1. Sc3AlIn2N6 [P31m, no. 157], cell parameters taken from Ga3AlIn2N6: GGA-PBEsol m_e* 0.28 m₀
2. LiBiBr4, isolated sheet, ε_biax = +0.5% in plane: DFT-LDA m_e* 0.39 m₀
3. InAlO3 [R32], -3.6% biaxial strain in the (10-10) plane: DFT-LDA m_e* 0.28 m₀
4. antifluorite Na2Se, +2% biaxial strain parallel to (110), zero out-of-plane strain: GLLB-SC m_e* 0.31 m₀
5. InGaS2 [P-6m2]: PBE+D3(BJ) m_e* 0.16 m₀
6. ScGa2AlO6 [Cm, no. 8]: GGA-PBE m_e* 0.33 m₀
7. ZrSSe [C2/m, no. 12]: r2SCAN+rVV10 (remark: doubtful) m_e* 0.55 m₀
8. KLaZr2O6 [Pmm2, no. 25]: GGA-PBE m_e* 0.82 m₀
9. CdZn5S6 [P3m1]: r²SCAN m_e* 0.20 m₀
10. HfWO5 [I4mm, no. 107]: GGA-PBEsol m_e* 0.44 m₀
11. Al2InGaSe6 [R3]: DFT-LDA (remark: doubtful: the gap is so narrow that the bands may be inverted) m_e* 0.05 m₀
12. KCuZrS3 [Cmcm, no. 63]: DFT-LDA (remark: doubtful) m_e* 0.53 m₀
13. LiSnNO [Pca2_1, no. 29]: GGA-PBEsol m_e* 0.27 m₀
14. ordered Ba0.5Sr0.5TiO3 [Amm2, no. 38], cell parameters taken from BaCaTi2O6: RPBE m_e* 0.86 m₀
15. MgSO4 [Cmcm, no. 63], (001) in-plane biaxial strain of -1.5%: rev-vdW-DF2 m_e* 0.49 m₀
16. LuVS4 [I4_1/amd, no. 141], under uniaxial strain of -3% in the [110] direction: RPBE m_e* 0.55 m₀